First-principles data

formula; system; functional; bond length from Rh to the ligand's carbonyl O [Å]; shortest bond length from Rh to water [Å]; longest bond length from Rh to water [Å]
[Rh(C5H7O2)(H2O)4]2+ cation in aqueous media; "octahedral, singlet, ligand bound by 2 carbonyl O; ligand, in any protonation state: acetylacetonate"; B3LYP-D4/C-PCM with no outer waters; 1.971; 2.050; 2.094